DFT results

1. restructured amorphous SiO₂ surface bearing OH groups following uptake of 2.8 HF per nm², reaction HF(g) → HF(surface, split or whole), A = 1.45 nm² per surface cell: (RPA+rSE)@PBEsol//r2SCAN+rVV10 (remark: not checked against measurements; a rebuilt layer, which a real surface needn't reach; one patch of a glass that a learned potential made) coverage-averaged reaction energy, 0 → this coverage -0.97 eV
2. initially bare C-type (bixbyite) In₂O₃(111) after 2-for-1 substitution of F for O at 3.4 O sites per square nanometer, reaction O(surface) + 2 HF(g) → 2 F(surface) + H2O(g), A = 1.78 nm² per surface cell: rev-vdW-DF2//r2SCAN+rVV10 (remark: not checked against measurements; a rebuilt layer, which a real surface needn't reach) coverage-averaged reaction energy, 0 → this coverage -1.52 eV, incremental reaction energy, averaged from 1.7 per nm² up to this coverage -1.13 eV
3. reorganized amorphous HfO₂ surface with F after removal of 0.8 O/nm² and addition of 2 F in place of each, reaction O(surface) + F2(g) → 2 F(surface) + 1/2 O2(g), A = 1.20 nm² per surface cell: rev-vdW-DF2//r2SCAN+rVV10 (remark: not checked against measurements; one patch of a glass that a learned potential made) coverage-averaged reaction energy, 0 → this coverage -4.29 eV
4. AlN(10-10), starting from the clean surface, with 2.2 N per nm² each exchanged for 3 Cl, reaction N(surface) + 3 HCl(g) → 3 Cl(surface) + NH3(g), A = 0.93 nm² per surface cell: RPBE//r2SCAN+rVV10 (remark: not checked against measurements) coverage-averaged reaction energy, 0 → this coverage -3.94 eV, incremental reaction energy, averaged from 1.1 per nm² up to this coverage -3.59 eV
5. molybdenum (110) surface with a half-monolayer (2×1) oxygen overlayer in threefold hollow sites, after adsorption of 10.7 fluorine atoms per square nanometer, reaction 1/2 F2(g) → F(surface), A = 1.12 nm² per surface cell: rev-vdW-DF2//r2SCAN+rVV10 (remark: r2SCAN+rVV10 missed its lab check; a rebuilt layer, which a real surface needn't reach) coverage-averaged reaction energy, 0 → this coverage -3.42 eV, incremental reaction energy, averaged from 7.2 per nm² up to this coverage -2.84 eV
6. initially bare Cu(110), after adsorbing 2.8 S per nm², reaction 1/2 S2(g) → S(surface), 0.72 nm² cell: r2SCAN+rVV10 (remark: this method missed its lab check) coverage-averaged reaction energy, 0 → this coverage -2.79 eV, incremental reaction energy, averaged from 1.4 per nm² up to this coverage -2.81 eV
7. clean Ni(100) surface after uptake of 12.5 S atoms/nm², reaction S(g) → S(surface), A = 0.96 nm² per surface cell: r2SCAN+rVV10 (remark: this method missed its lab check; a rebuilt layer, which a real surface needn't reach; this coverage is unstable against its neighbours, or a lower structure was missed) coverage-averaged reaction energy, 0 → this coverage -4.96 eV
8. Cl-substituted anatase TiO₂(101), with 2.6 O/nm² of the initially bare surface replaced by 2 Cl per O, reaction O(surface) + Cl2(g) → 2 Cl(surface) + 1/2 O2(g), A = 1.16 nm² per surface cell: rev-vdW-DF2//r2SCAN+rVV10 (remark: not checked against measurements) coverage-averaged reaction energy, 0 → this coverage -0.20 eV
9. GaN(0001), with OH on three in four of the top Ga atoms and H2O on the rest, after adsorbing 1.9 HCl per nm², reaction HCl(g) → HCl(surface, split or whole), 1.05 nm² cell: rev-vdW-DF2//r2SCAN+rVV10 (remark: not checked against measurements; a rebuilt layer, which a real surface needn't reach; the polar slab has an unscreened field; the starting surface has a lower form) coverage-averaged reaction energy, 0 → this coverage -1.19 eV, incremental reaction energy, averaged from 1.0 per nm² up to this coverage -1.05 eV
10. clean Al(111) surface after uptake of 7.3 H atoms/nm², reaction H(g) → H(surface), A = 0.83 nm² per surface cell: rev-vdW-DF2//r2SCAN+rVV10 (remark: r2SCAN+rVV10 missed its lab check; a rebuilt layer, which a real surface needn't reach) coverage-averaged reaction energy, 0 → this coverage -2.35 eV
11. rearranged form of bare β-Ga2O3(010), after replacing 0.7 O per nm² by S, reaction O(surface) + H2S(g) → S(surface) + H2O(g), A = 1.37 nm² per surface cell: HSE06//r2SCAN+rVV10 (remark: not checked against measurements) coverage-averaged reaction energy, 0 → this coverage -1.38 eV
12. initially bare Si0.5Ge0.5(100), with buckled dimers (p(2×2)), after adsorbing 13.1 F per nm², reaction 1/2 F2(g) → F(surface), 1.23 nm² cell: RPA@PBEsol//r2SCAN+rVV10 (remark: r2SCAN+rVV10 missed its lab check on metals; a rebuilt layer, which a real surface needn't reach; one random arrangement of the alloy) coverage-averaged reaction energy, 0 → this coverage -4.20 eV
13. Si(111):H with one H on every top-layer Si atom, after uptake of 1.7 HCl per nm², reaction HCl(g) → HCl(surface, split or whole), A = 1.15 nm² per surface cell: RPBE//r2SCAN+rVV10 (remark: r2SCAN+rVV10 missed its lab check on metals; a rebuilt layer, which a real surface needn't reach) coverage-averaged reaction energy, 0 → this coverage 0.06 eV, incremental reaction energy, averaged from 0.9 per nm² up to this coverage 0.10 eV
14. clean W(110) surface after uptake of 21.2 F atoms/nm², reaction F(g) → F(surface), A = 0.85 nm² per surface cell: RPBE//r2SCAN+rVV10 (remark: r2SCAN+rVV10 missed its lab check; a rebuilt layer, which a real surface needn't reach) coverage-averaged reaction energy, 0 → this coverage -4.26 eV
15. 4H-SiC(0001) surface with one OH on every topmost Si atom, after substitution of Cl for 6.1 OH per nm², reaction OH(surface) + 1/2 Cl2(g) → Cl(surface) + 1/2 O2(g) + 1/2 H2(g), A = 0.98 nm² per surface cell: RPBE//r2SCAN+rVV10 (remark: r2SCAN+rVV10 missed its lab check on metals; on the hexagonally stacked one of this polytype's two terraces; the starting surface has a lower form) coverage-averaged reaction energy, 0 → this coverage 2.02 eV
16. structurally rearranged NH₂- and NH-functionalized amorphous Si₃N₄ that has adsorbed 0.9 HF molecules per square nanometer, reaction HF(g) → HF(surface, split or whole), A = 1.16 nm² per surface cell: rev-vdW-DF2//r2SCAN+rVV10 (remark: not checked against measurements; a rebuilt layer, which a real surface needn't reach; its edge-sharing tetrahedra may be unusually reactive; one patch of a glass that a learned potential made) coverage-averaged reaction energy, 0 → this coverage -2.72 eV
17. clean Ru(0001) surface after uptake of 1.3 F atoms/nm², reaction F(g) → F(surface), A = 0.76 nm² per surface cell: r2SCAN+rVV10 (remark: this method missed its lab check) coverage-averaged reaction energy, 0 → this coverage -4.22 eV
18. structurally rearranged OH-functionalized amorphous Al₂O₃ surface following OH-to-Cl ligand exchange at 0.9 nm⁻², reaction OH(surface) + 1/2 Cl2(g) → Cl(surface) + 1/2 O2(g) + 1/2 H2(g), A = 1.11 nm² per surface cell: HSE06//r2SCAN+rVV10 (remark: not checked against measurements; one patch of a glass that a learned potential made) coverage-averaged reaction energy, 0 → this coverage 1.25 eV
19. clean NiAl(110) surface after uptake of 13.0 O atoms/nm², reaction 1/2 O2(g) → O(surface), A = 0.92 nm² per surface cell: RPBE//r2SCAN+rVV10 (remark: r2SCAN+rVV10 missed its lab check; a rebuilt layer, which a real surface needn't reach; r2SCAN+rVV10's magnetism here may be an artefact) coverage-averaged reaction energy, 0 → this coverage -3.40 eV, incremental reaction energy, averaged from 8.7 per nm² up to this coverage -3.83 eV
20. rearranged hydroxyl-terminated (OH) hexagonal La₂O₃(0001) slab in which Cl atoms replace 5.0 OH groups per nm², reaction OH(surface) + 1/2 Cl2(g) → Cl(surface) + 1/2 O2(g) + 1/2 H2(g), A = 1.20 nm² per surface cell: RPBE//r2SCAN+rVV10 (remark: not checked against measurements; a rebuilt layer, which a real surface needn't reach) coverage-averaged reaction energy, 0 → this coverage 0.62 eV
21. clean TiN(100) surface after uptake of 1.4 Cl atoms/nm², reaction 1/2 Cl2(g) → Cl(surface), A = 0.71 nm² per surface cell: r2SCAN+rVV10 (remark: not checked against measurements) coverage-averaged reaction energy, 0 → this coverage -2.85 eV
22. initially bare Ir(111), after adsorbing 7.9 N per nm², reaction 1/2 N2(g) → N(surface), 0.76 nm² cell: r2SCAN+rVV10 (remark: this method missed its lab check) coverage-averaged reaction energy, 0 → this coverage 0.10 eV, incremental reaction energy, averaged from 5.2 per nm² up to this coverage 0.71 eV
23. MgO(100), starting from the clean surface, with 0.7 O per nm² each exchanged for 2 Br, reaction O(surface) + 2 HBr(g) → 2 Br(surface) + H2O(g), A = 1.41 nm² per surface cell: HSE06//r2SCAN+rVV10 (remark: not checked against measurements) coverage-averaged reaction energy, 0 → this coverage -0.84 eV
24. rearranged fluorinated wurtzite ZnO(10-10) with surface F, after HF adsorption to a coverage of 1.5 nm⁻², reaction HF(g) → HF(surface, split or whole), A = 1.34 nm² per surface cell: r2SCAN+rVV10 (remark: not checked against measurements; a rebuilt layer, which a real surface needn't reach) coverage-averaged reaction energy, 0 → this coverage -1.49 eV, incremental reaction energy, averaged from 0.7 per nm² up to this coverage -1.40 eV
25. initially bare Ge(100), with buckled dimers (p(2×2)), after adsorbing 1.6 H per nm², reaction H(g) → H(surface), 1.28 nm² cell: RPBE//r2SCAN+rVV10 (remark: r2SCAN+rVV10 missed its lab check on metals) coverage-averaged reaction energy, 0 → this coverage -2.63 eV
26. initially bare InP(110) surface at HF coverage of 2.0 nm⁻², reaction HF(g) → HF(surface, split or whole), A = 1.47 nm² per surface cell: rev-vdW-DF2//r2SCAN+rVV10 (remark: r2SCAN+rVV10 missed its lab check on metals; a rebuilt layer, which a real surface needn't reach) coverage-averaged reaction energy, 0 → this coverage -0.97 eV, incremental reaction energy, averaged from 0.7 per nm² up to this coverage -1.05 eV
27. hydroxylated rutile SnO2(110), with 4.7 terminal OH and 4.7 bridging OH per nm², after adsorbing 4.7 HF per nm², reaction HF(g) → HF(surface, split or whole), A = 1.29 nm² per surface cell: r2SCAN+rVV10 (remark: not checked against measurements; sensitive to the slab's thickness) coverage-averaged reaction energy, 0 → this coverage -1.10 eV, incremental reaction energy, averaged from 3.1 per nm² up to this coverage -1.17 eV